Within r2SCAN+rVV10, the etch step (*O)3Si(CH3) + HF(g) + HF(g) → (*O)3SiF + CH4(g) + HF(g) (HF replacing CH3, with a second HF as the proton's relay) on SiO2 (amorphous, Si-CH3 coverage 4.1 nm⁻²) (Si center with bond distances of 1.61, 1.64 and 1.66 Å to O and 1.84 Å to C before reaction, 1.84 Å bond cleaved, 1.45 nm² simulation cell) (remark: may include the release of crowding strain; one patch of a glass that a learned potential made; one site of one small amorphous model) is found to have a slab HOMO energy vs. vacuum after reaction, with any gas-phase product removed of -7.38 eV, a vacuum-aligned lowest unoccupied level of the product slab, free of gaseous products of -1.39 eV and a change in perpendicular dipole moment per cell from the starting surface to the end of the step (positive towards the vacuum, any evolved gas removed) of -0.24 e Å.

F-exchanged Si(100)-(2×1):Cl (one Cl per dimer atom) with 6.8 Cl per nm² converted to F (1.18 nm^2 surface supercell) was studied in r2SCAN+rVV10 (remark: this method missed its lab check on level shifts), where its highest occupied state of the slab relative to the vacuum level equals -6.71 eV and its lowest empty electronic level of the slab, measured from vacuum equals -5.48 eV.